DFT results

1. a-InGaZnO4 cooled at a rate of 3 × 10¹² K/s, Ga atom (neighbours O at 1.80, 1.81 and 1.86 Å; H at 1.67 Å; nearest metal Zn at 3.05 Å; 1.67 Å from the defect) at an O vacancy holding two H (charge +2; as one H on metal and a hydroxyl; the missing O was bonded to 2 In, 1 Ga and 1 Zn; nearest metals Ga at 1.9 Å, Zn at 2.1 Å, In at 2.3 Å, In at 2.5 Å and Zn at 3.3 Å): HSE06 on r2SCAN geometries (remark: such values missed their lab check; a learned potential made the glass; the sign means little, as η is near 1) ⁷¹Ga NMR quadrupolar coupling parameter C_Q 15.2 MHz, asymmetry ηQ of the quadrupole coupling tensor 0.94
2. aqueous cleavage of the Si-O bond of SiH2(OH)-OSiH3 (a cluster model of hydrogen silsesquioxane) by water (helped by H3PO4), with 3 extra explicit water molecules and 1 M etchant, via a direct route with no adduct, other than the lowest route identified: r2SCAN-D4/SMD//B3LYP-D4 (remark: this method missed its lab check) overall free-energy barrier ΔG‡ (25 °C, largest climb from the reactants or any earlier minimum) 68.7 kJ mol⁻¹
3. β-Si3N4(0001) with 6.0 NH2 and 6.0 NH per nm², etch step (*N)2ZrF2 + H2O(g) → (*N)ZrF2(OH) + *NH (H2O breaking the Zr-N back bond; once the site has reacted with 1 HF; Zr in place of the reacting Si atom; the site also has a dative bond to *NH; the site also has a dative bond to *NH2), 1.50 nm² cell: rev-vdW-DF2//r2SCAN+rVV10 (remark: not checked against measurements) adsorption energy E_ads before reaction (negative = exothermic) -0.58 eV, ΔE (separated reactants → product) -0.63 eV
4. the W2N (fcc metal with ordered N in half of its octahedral holes)(001) / fcc Ir(111) junction, listed from the bottom up, matched at 5:15 surface cells, strained by up to 2.1%, each crystal's close-packed rows turned from the last one's by 4°: r2SCAN + Landauer transport (remark: this method missed its lab check on sharp joins of pure metals; an idealized interface; may not be converged; it has moments that may be an artifact; a lower structure may exist) resistance-area product 2.33 fΩ m², average electron backscattering probability at the interface for incidence from the lower W2N 57.0 %, average electron reflection coefficient, incident from the top Ir 84.3 %, area-normalised Landauer conductance, G/A 0.3035 ×10¹⁵ S/m²
5. nitrided GeO2/Ge(001), Ge atom (bonded to 4 O at 1.73 to 1.76 Å; 1.4 Å into the amorphous GeO2 from the interface) in a stack: HSE06 ΔSCF (remark: atoms' shifts narrowly missed their lab check; one small model of the interface; includes this model's interface dipole) Ge 2p binding energy shift relative to the average inside the Ge layer 2.04 eV
6. c-boron nitride, point defect H_i, charge state +1: HSE06 (partly with r2SCAN force constants) + T-matrix (remark: not checked against measurements; the defect's scattering is probably a little low; a weak resonance can come from the cell's size; from a small supercell, whose images affect the defect strongly; rough, as an atom is too loosely held to be harmonic) resonance frequency for phonon scattering 8.1 THz
7. sublimation 1/2 Ga2(mmp)2Cl4(s) → GaC5Cl2H11O2(g), molecular crystal in the P21/c structure, primitive cell of 2 formula units: r2SCAN-D4//rev-vdW-DF2 (remark: the same calculation in rev-vdW-DF2 missed its lab check on differences between like compounds) sublimation energy excluding zero-point and thermal contributions 152.0 kJ mol⁻¹, heat of sublimation at 298 K 146.1 kJ mol⁻¹
8. C14 YOs2 (space group P63/mmc, hexagonal), r2SCAN-relaxed structure: r2SCAN meta-GGA Sharvin conductance per unit area through the (0001) plane 0.804 ×10¹⁵ S/m², Sharvin conductance per unit area through the (10-10) plane 0.602 ×10¹⁵ S/m², Sharvin conductance per unit area through the (11-20) plane 0.611 ×10¹⁵ S/m², Sharvin conductance per unit area through the (10-11) plane 0.701 ×10¹⁵ S/m²
9. clean (001)-oriented C54 TiSi2 surface, surface Ti atom (bonded to 8 Si, and to N of the adsorbate; 0.2 Å above the adsorbate-free surface's top heavy atom; one of 2 alike) beside intact adsorbed HfCp(NMe2)3, areal coverage of 0.64 per square nanometer: r2SCAN+rVV10 (remark: the thin slab distorts; the surface is metastable, as it has a lower form; partly dissociated, with a bond stretched by over 18%) shortest Ti–Si bond length 2.66 angstrom, distance from Ti to its farthest bonded Si neighbor 3.00 angstrom, Ti–N(ads) bond length 2.19 angstrom
10. reaction Ru(C6H6)(chd)* → Ru(chd)* + C6H6* on Ru(0001) precovered with 5.0 O per nm², 1.59 nm² cell, chd: 1,3-cyclohexadiene: r2SCAN+rVV10//rev-vdW-DF2 (remark: the same calculation in rev-vdW-DF2 missed its lab check on clean surfaces' barriers; any barrier to entering the layer is left out; DFT didn't follow the whole path; the saddle is mainly another motion than the bond's breaking) saddle-point energy with respect to the gaseous reactant -0.78 eV
11. HfZrO4 (hafnium zirconate) (space group P21, monoclinic), point defect N_O, ordered alloy, lattice site 2a, coordination shell Zr ×2, Hf ×1, O ×1 at avg. 2.21 Å: DD-RSH-CAM nearest-neighbour distance dNN of N (neighbour: O), charge +5 1.22 angstrom, off-centre displacement of the N atom at charge +5 1.85 angstrom, nearest-neighbour distance dNN of N (neighbour: O), charge +4 1.31 angstrom, off-centre displacement of the N atom at charge +4 1.60 angstrom, nearest-neighbour distance dNN of N (neighbour: O), charge +3 1.41 angstrom, off-centre displacement of the N atom at charge +3 1.47 angstrom
12. the gas-phase ion-pair formation e⁻ + Si(O)Me → SiO⁻ + CH3⁺ + e⁻: CCSD(T)//ωB97X-D3(BJ) (remark: not checked against measurements) thermochemical threshold Eth(0 K) 10.60 eV
13. gas-phase ion-pair formation e⁻ + ZnH(OEt) → Zn(OEt)⁺ + H⁻ + e⁻: PBE0-D3(BJ)//ωB97X-D3(BJ) (remark: not checked against measurements) thermochemical threshold Eth(0 K) 10.88 eV
14. SiH2I2 on δ-Ni2Si(100), Ni-terminated, in the b < a < c axis setting: detailed balance with unit sticking on r2SCAN+rVV10//rev-vdW-DF2 (remark: the same calculation in rev-vdW-DF2 missed its lab check on binding energies; an adsorbate has partly split; some starts fell apart, so it may be short-lived) common logarithm of the desorption rate coefficient k_des in s⁻¹ at 200 °C -12.4, common logarithm of the desorption rate coefficient k_des in s⁻¹ at 300 °C -7.2, common logarithm of the desorption rate coefficient k_des in s⁻¹ at 400 °C -3.6
15. B- and P-doped silica glass with B:P:Si = 3:2:14 (simulated as Si28B6P4O75), one CO2 molecule, at one cell's bottleneck, in a ring of 5 Si, 1 B, 1 P and 7 O atoms, centred 2.19 Å from the nearest atom of the undisturbed glass, closest contact O to B 2.41 Å: rev-vdW-DF2 on r2SCAN+rVV10 geometries (remark: not checked against measurements; the glass is a bond-switching model) percolation barrier for permeation through the glass, measured from the free gas 0.64 eV, diffusion barrier (highest point on the lowest-barrier path through the glass, relative to the lowest-energy site) 1.01 eV
16. Si-Si cleavage reaction between F⁻(aq) and the SiH2(SiH3)-SiH3 cluster model of silicon, 1 further explicit water, etchant at 1 mol/L, associative path: r2SCAN-D4/SMD//B3LYP-D4 (remark: this method missed its lab check; with so few waters the separated reactants lie too high, so the etchant seems too reactive) Gibbs free energy of the reactant complex relative to the separated reactants at 25 °C 17.4 kJ mol⁻¹, Gibbs free energy of the first transition state (Si-F bond formation) relative to the separated reactants at 25 °C 23.2 kJ mol⁻¹, ΔG of the first intermediate (adduct) vs. separated reactants at 25 °C 11.6 kJ mol⁻¹, G(TS2) − G(separated reactants) for the Si–Si bond-breaking step at 25 °C 60.7 kJ mol⁻¹, free energy of intermediate 2, with the bond cleaved and a new group on the centre, relative to the isolated reactants at 25 °C 54.6 kJ mol⁻¹, Gibbs energy at 25 °C of the third reaction intermediate (bond broken, new group bonded to the center) minus that of the separated reactants 56.8 kJ mol⁻¹
17. B4 zinc monoxide, N_O–H_i, charge +1, spin 1/2, about Cs symmetry, nucleus: Zn with 3 O at 1.89 to 1.91 Å, 1 H at 2.17 Å and 1 N at 2.30 Å, 2.3 Å from the atom with the most spin: r2SCAN on HSE06 geometries (remark: the isotropic part lacks core polarization) a_iso(⁶⁷Zn) -41.4 MHz, ⁶⁷Zn dipolar hyperfine coupling T (A∥ = a_iso + 2T) 6.18 MHz
18. free-standing HfO2 slab (parent phase: non-polar orthorhombic Pbcn, orientation: (110), cation layers: 4), indexed with a = 4.9 Å, b = 5.7 Å, c = 5.2 Å, coverage of 3 H2O per 39 Å² on each surface: r2SCAN+rVV10 (remark: not checked against measurements) avg. cation Bader charge, cation layer no. 1 from surface, avg. of both faces 2.67 e, avg. cation Bader charge, cation layer no. 2 from surface, avg. of both faces 2.67 e
19. NaMo6Se8 (space group R-3, rhombohedral), r2SCAN-relaxed structure: LAK Sharvin conductance per unit area through the (0001) plane 0.130 ×10¹⁵ S/m², Sharvin conductance per unit area through the (10-10) plane 0.169 ×10¹⁵ S/m², Sharvin conductance per unit area through the (11-20) plane 0.164 ×10¹⁵ S/m², Sharvin conductance per unit area through the (10-11) plane 0.146 ×10¹⁵ S/m²
20. Ta3P (space group P42/nbc, tetragonal): RPBE//rev-vdW-DF2 (remark: not checked against measurements) harmonic Gibbs free energy of formation at 200 °C from solid Ta and black phosphorus -0.578 eV per atom, harmonic Gibbs free energy of formation at 300 °C from solid Ta and black phosphorus -0.573 eV per atom, harmonic Gibbs free energy of formation at 400 °C from solid Ta and black phosphorus -0.568 eV per atom
21. β-ZrF4(100) surface, reaction Zr(CH3CN)* + 4 F* → Zr vacancy + ZrF4(CH3CN)(g) at a top Zr atom (originally bonded to 6 F), cell area 1.54 nm²: ωB97M-V//r2SCAN+rVV10 (remark: not checked against measurements) E_des of the etch product 4.27 eV
22. pristine (100) surface of TiN, bis(ethylcyclopentadienyl)ruthenium adsorbed on a full inhibitor layer of 1-hexyne (bound by BuCCH → C6H9* + ½ H2; 5.6 per nm²), less one molecule per cell,, supercell area of 1.78 nm²: transition-state theory on r2SCAN+rVV10 (remark: not checked against measurements; its electronic state is in doubt; with estimated vibrations) Arrhenius activation energy Ea,des for desorption of the intact molecule, T = 250 °C 0.59 eV, log10 of the prefactor of molecular desorption in s⁻¹ at 250 °C 18.2, 150 °C rate constant for desorption as the intact molecule, as log10(k/s⁻¹) 11.2, 250 °C rate constant for desorption as the intact molecule, as log10(k/s⁻¹) 12.6
23. cyclo[CH2CHCHCH2CHCHCHCH]* → cyclo[CH2CHCHCHCHCHCHCH]* + H* on Cu(111): RPBE//rev-vdW-DF2 saddle-point energy with respect to the gaseous reactant 1.68 eV
24. amorphous indium gallium oxide (1:2 In:Ga) with one O replaced by F, oxygen site, original nearest neighbors: Ga 1.83 Å, In 2.06 Å, In 2.15 Å: DD-PBE0 (remark: a learned potential made the glass; not checked against measurements; one site in one model) reaction energy for filling the oxygen vacancy with ½F2 (charge state 0 → +1, Fermi level at the CBM, negative if favorable) -3.00 eV, reaction energy for filling the oxygen vacancy with ½F2 (charge state +2 → +1, Fermi level at the CBM, negative if favorable) -4.21 eV
25. oxygen vacancy with incorporated nitrogen near the interface between amorphous HfO2 and the amorphous InGa3Zn2O8 beneath it, at a depth of 0.7 Å in amorphous InGa3Zn2O8 from interface 1: HISS (remark: one site in one model; a metastable level in HSE06; the glass itself may hold the carrier; the same calculation in HSE06 missed its lab check) thermodynamic transition level ε(0/-1) relative to the valence band maximum of amorphous InGa3Zn2O8 3.10 eV
26. single Ne atom on free-standing nanoporous graphene (one hexagon of six C atoms removed, 6 pore-edge atoms substituted by O), at the top of the permeation barrier: r2SCAN+rVV10 distance to the membrane center plane 0.01 angstrom, radial distance from the surface normal through the defect centre 0.00 angstrom, AIM atomic charge q(Ne) -0.01 e, distance from the guest Ne to the nearest O atom in the sheet 2.83 angstrom, mean outward in-plane relaxation of the nearest atoms around the opening, away from the guest 0.00 angstrom, maximal single-atom displacement in the host sheet 0.00 angstrom
27. hydroxyl-terminated α-Al2O3(0001) at a bridging OH coverage of 15.3 nm⁻², Al atom (bonded to 3 C, and to O of the surface) of intact adsorbed AlEt3, areal coverage of 0.73 per square nanometer: PBEsol ΔSCF on r2SCAN+rVV10 geometries (remark: its lab check passed, but had no case like this; its calibration, in a metal, may not carry over) Al 2p3/2 binding energy (referenced to the vacuum level of the adsorbate-free surface, calibrated to one measured line) 76.56 eV
28. wurtzite gallium mononitride (space group P63mc, hexagonal), point defect V_Ga, charge 0, spin 3/2, about C3v symmetry, nucleus: N with 3 Ga at 1.92 Å, with the most spin, mean of 4 alike: HSE06 hybrid DFT ¹⁴N Fermi contact hyperfine constant 12.7 MHz, ¹⁴N anisotropic hyperfine constant b (A∥ = a + 2b) 10.5 MHz, ¹⁴N nuclear quadrupole coupling constant 3.00 MHz, asymmetry of the EFG tensor 0.03, Voronoi atomic spin population ρ 0.677 electrons, s-orbital spin population in the atom's PAW sphere 0.022 electrons
29. amorphous mixed oxide of indium, gallium and zinc in the atomic proportions 2:1:3, O atom (bonded to 3 In and 2 Zn at 2.09 to 2.44 Å), pristine, quenched model 1: HSE06 on r2SCAN geometries (remark: such values missed their lab check; a learned potential made the glass; the sign means little, as η is near 1) ¹⁷O quadrupolar coupling constant C_Q -0.89 MHz
30. zinc-blende gallium monoarsenide (space group F-43m, cubic), point defect Si_Ga, charge state +1, free-carrier scattering neglected, defect concentration 1 × 10²⁰ cm⁻³: HSE06 (partly with r2SCAN force constants) + T-matrix and Boltzmann transport (remark: the same calculation in r2SCAN missed its lab check on dopants that give free carriers; the defect's scattering is probably a little low) reduction in lattice thermal conductivity at 300 K 19 %, additional thermal resistivity at 300 K 4.9 m K/kW
31. surface reaction MoOBr2_ads → MoBr2_ads + O_ads on single-crystal Mo(111): rev-vdW-DF2 (remark: this method missed its lab check) barrier height from the adsorbed reactant to the transition state 0.50 eV
32. gas-phase dissociative ionization e⁻ + Bi(NMe2) → Bi + NMe2⁺ + 2 e⁻: PBE0-D3(BJ)//ωB97X-D3(BJ) (remark: not checked against measurements; a ground state's spin is unsure; the ion is taken intact, though it has a lower isomer) thermochemical threshold Eth(0 K) 10.22 eV